{"compound": "Al4As2PSb", "system": "film with its surfaces parallel to the (11-20) planes, ≈8-Å-thick layer with the outermost Sb substituted by Bi, indices in the ordered crystal's lattice basis", "method": "PBE", "ionization energy [eV]": 5.00}
{"compound": "TlVO3", "space_group": "Pbcm", "system": "(010) surface, 16.4 Å film", "method": "AM05", "ionization energy [eV]": 6.69}